Computed values

We ran r2SCAN on TcOsSb<sub>4</sub> in P2/m, No. 10 and found that its compression modulus is 125 GPa.

When FrNdHgPoTe<sub>2</sub> in Cmcm, No. 63 is calculated with r²SCAN+rVV10, the compression modulus is 20 GPa.

We ran r2SCAN on Fe<sub>4</sub>Co<sub>3</sub>Ni in P4/mmm, No. 123 and found that its compression modulus is 196 GPa.

We ran r2SCAN on Fe<sub>2</sub>InIrO<sub>6</sub> in P-3m1, No. 164 and found that its compression modulus is 202 GPa.

We ran r2SCAN on Ta<sub>2</sub>Fe<sub>6</sub>C in I4/mmm, No. 139 and found that its compression modulus is 198 GPa.

When GeBAsO6 in Cc is calculated with r2SCAN, the compression modulus is 56 GPa.

We ran r²SCAN+rVV10 on Ag<sub>2</sub>In<sub>2</sub>Te<sub>3</sub>S in C2, No. 5 and found that its compression modulus is 45 GPa.

We ran r2SCAN on CrV<sub>7</sub>Si<sub>3</sub>BO<sub>16</sub> in R3m, No. 160 and found that its compression modulus is 219 GPa.

When Ti<sub>2</sub>VCN<sub>2</sub> in Immm, No. 71 is calculated with r2SCAN, the compression modulus is 276 GPa.

We ran r²SCAN+U+rVV10 on NaNi<sub>3</sub>O<sub>6</sub> in C2/m, No. 12 and found that its compression modulus is 79 GPa.

When Fe<sub>3</sub>AlIr<sub>2</sub>O<sub>9</sub> in P6<sub>3</sub>/mcm, No. 193 is calculated with r2SCAN, the compression modulus is 211 GPa.

When Y<sub>3</sub>Fe<sub>2</sub>Si<sub>4</sub> in Amm2, No. 38 is calculated with r2SCAN, the compression modulus is 101 GPa.